Simulation summary

HSE06+D3 gives orthorhombic YFeO3 (Pnma) (remark: the highest polar mode's) a TO phonon frequency at Γ of 571 cm-1. PBE gives rutile MnF2 (remark: the highest polar mode's) a TO phonon frequency at Γ of 320 cm-1. PBEsol+U, on the crystal relaxed again in that, with a U of 3.5 eV on Fe predicts that GdFeO3 (Pnma) (remark: the highest polar mode's) has a TO phonon frequency at Γ of 527 cm-1. vdW-DF-cx gives rock-salt SnTe (Fm-3m) a TO phonon frequency at Γ of 31.9 cm-1. Measurements on it find a zone-centre TO phonon of 3.2 meV (rock salt, 4 K). B3LYP predicts that orthorhombic K3SbS4 (remark: the highest polar mode's) has a TO phonon frequency at Γ of 366 cm-1. PBEsol gives galena (PbS) (Fm-3m) a TO phonon frequency at Γ of 72.3 cm-1. In experiments on it, the zone-centre TO phonon is 8.1 meV (rock salt, 4 K). PBEsol+U, on the crystal relaxed again in that, with a U of 6.2 eV on Ni and 6.2 eV on W gives NiWO4 (P2/c) (remark: the highest polar mode's) a TO phonon frequency at Γ of 845 cm-1. optB88-vdW gives rock-salt KCl a TO phonon frequency at Γ of 152 cm-1. When it is measured, the zone-centre TO phonon is 143 cm⁻¹ (NaCl structure, 298 K, IR reflectivity analysis). rVV10 gives diamond cubic Si a TO phonon frequency at Γ of 498 cm-1 and a longitudinal optical phonon frequency at the Γ point of 498 cm-1. Measurements on Si (Fd-3m) find a zone-centre TO phonon of 519.5 cm⁻¹ (300 K, Raman scattering) and a zone-centre LO phonon of 520 cm⁻¹ (diamond, degenerate with TO, Raman). revPBE+D3 gives WOCl4 (I4) (remark: D3 may have made this false; the highest polar mode's) a TO phonon frequency at Γ of 801 cm-1. optB86b-vdW predicts that B1 KI has a TO phonon frequency at Γ of 107 cm-1. When KI (Fm-3m) is measured, the zone-centre TO phonon is 102 cm⁻¹ (NaCl type). r2SCAN+D3 predicts that tetragonal Na3PS4 (remark: the highest polar mode's) has a TO phonon frequency at Γ of 565 cm-1. rVV10 predicts that rock-salt PbSe (Fm-3m) has a TO phonon frequency at Γ of 41.5 cm-1. As measured, it has a zone-centre TO phonon of 5.4 meV (far-infrared reflection). r2SCAN gives BaFe12O19 (P63/mmc) (remark: the highest polar mode's) a TO phonon frequency at Γ of 660 cm-1. SCAN predicts that diamond-cubic Ge has a TO phonon frequency at Γ of 298 cm-1 and a longitudinal optical phonon frequency at the Γ point of 298 cm-1. As measured, it has a zone-centre TO phonon of 303 cm⁻¹ (table mostly at 300 K) and a zone-centre LO phonon of 9.02 THz (diamond). r2SCAN0 predicts that rock-salt LaS (Fm-3m) has a TO phonon frequency at Γ of 267 cm-1. LDA gives β-MnS (F-43m) a TO phonon frequency at Γ of 464 cm-1. r2SCAN+D3 gives Na2Ti3O7 (P21/m) (remark: the highest polar mode's) a TO phonon frequency at Γ of 920 cm-1. r2SCAN0 gives B3 AlP a TO phonon frequency at Γ of 449 cm-1. In the lab, AlP (F-43m) shows a zone-centre TO phonon of 54.6 meV (300 K). r2SCAN0 predicts that rock-salt AgBr (Fm-3m) has a TO phonon frequency at Γ of 79.0 cm-1. Measurements on it find a zone-centre TO phonon of 80.2 cm⁻¹. r2SCAN0 predicts that ZrS3 (P21/m) (remark: the highest polar mode's) has a TO phonon frequency at Γ of 568 cm-1. revPBE gives rock-salt EuSe (Fm-3m) a TO phonon frequency at Γ of 123 cm-1. In experiments on it, the zone-centre TO phonon is 130 cm⁻¹ (cubic, 4.2 K, Raman scattering). r2SCAN+D3 predicts that NaCl-type NaI has a TO phonon frequency at Γ of 126 cm-1. Experimentally, it has a zone-centre TO phonon of 117 cm⁻¹ (infrared reflectivity oscillator fit). PBE+U gives Td-WTe2 (remark: the highest polar mode's) a TO phonon frequency at Γ of 165 cm-1.